Within r2SCAN+U, Tm2Cr2O7 [I41/a] (remark: 4f moments left out) is found to have a maximum magnetic moment on an individual atom of 1.75 μB, a net magnetization of 0.39 T and an energy of the lowest non-ferromagnetic order relative to the ferromagnetic state of 17 meV per magnetic atom.